Computed values

Mn5Si3-type Si3Y5, Re replacing Si (Re_Si), 1 out of 12 by HSE06 hybrid DFT => electronic density of states near the Fermi level (within about 0.4 eV) 0.437 states/eV per atom
Ca2MgPt4Ge3 (calcium magnesium platinum germanide) (space group C222), Au replacing Pt (Au_Pt) (site 2 of 3), 1 out of 12 by vdW-DF3-opt1 (remark: doubtful: the cells may differ in a second way, such as a distortion that only some of them made, so their differences needn't come from the stated change) => electronic density of states near the Fermi level (within about 0.4 eV) 0.505 states/eV per atom
YFeB (yttrium iron boride) (space group P4/nmm) by SevenNet-l3i5 (machine-learned potential) => volume 16.0 Å3/atom
Hf-Co-Ag compound Hf4CoAg (space group P4/mmm), (110) slab, 4.5 Å thin film by GGA-PBEsol => surface formation energy 1.91 J m⁻²
S2Te2Y3 (space group C2/m) by PET-OMat-S (machine-learned potential) => E_f -1.76 eV per atom
Cu3NiSe3Te (space group R3m) by AM05 => electronic density of states near the Fermi level (within about 0.4 eV) 0.776 states/eV per atom, ΔE_mix vs. P-43m Cu3NiTe4 and P-43m Cu3NiSe4 -8.833 meV atom⁻¹
Al4Se3STe2 (space group Cm) by HSE06 hybrid DFT => E_f -0.91 eV per atom
Pd-Au compound Pd8Au3 (space group C2/m), (100) slab, 8.5 Å thin film by MACE-MPA-0 (machine-learned potential) => surface formation energy 1.52 J m⁻²